## tetragonal PbBaF2Br2 (space group P4mm, no. 99)
r²SCAN results
formation energy from the elements: -2.71 eV/atom

## orthorhombic AlAg (space group Cmcm, no. 63)
PBEsol results
remark: doubtful
mean magnitude of the group velocity on the Fermi surface: 10.79 10⁵ m/s